compound  space group  theory  result  lab value
La₂Cu₆Zn₁₁  R-3m  DFT (r2SCAN)  E_f -0.23 eV/atom  -
monoclinic ReO₂  P2₁/c  DFT (r2SCAN)  maximum atomic magnetic moment μ_max 0.42 μ_B; μ_0M_s 0.00 T; absolute spin polarisation at the Fermi level 0.0 %; energy of the lowest non-ferromagnetic order relative to the ferromagnetic state -8 meV per magnetic atom  -
U₃O₈  C2/m  r2SCAN+U  ρ_calc 9.15 g/cm^3; energy relative to the most stable decomposition products 94 meV atom⁻¹  U3O8 (Amm2): density = 8390 kg/m³
C15 MgCu₂  -  DFT (r2SCAN)  rigidity modulus 33 GPa; Young modulus 89 GPa  shear modulus = 36 GPa (Voigt average from measured stiffnesses)
BaAuP  P6₃/mmc  DFT (r2SCAN)  E_f -1.04 eV/atom  -
FeSc₂O₅H  P-3m1  r2SCAN+rVV10  maximum atomic magnetic moment μ_max 3.62 μ_B; μ_0M_s 0.00 T; energy of the lowest non-ferromagnetic order relative to the ferromagnetic state -347 meV per magnetic atom  -
TiVMo₂  F-43m  DFT (PBE)  volume per atom 15.2 A^3/atom  -
rhombohedral La₂NiMnO₆  -  r2SCAN+U fit to orders, Monte Carlo  Curie temperature from exchange parameters fitted to energies of magnetic configurations 258 K  La2NiMnO6 (B-site ordered perovskite): Curie temperature = 280 K